| formula | space group | theory | E_form [eV per atom] |
|---|---|---|---|
| tetragonal Ag3CuS2 | I41/a, tetragonal | r²SCAN | -0.15 |